Computed values

Within r2SCAN+rVV10, non-polar orthorhombic (Pbcn) Hf0.5Zr0.5O2 with Al on 3.12% of the cation sites and Ta on 3.12% of the cation sites (stress-free, one quasi-random Hf15Zr15AlTaO64 cell) (remark: not checked against measurements) is found to have an energy relative to the polar orthorhombic Pca2_1 phase of 60.6 meV per formula unit.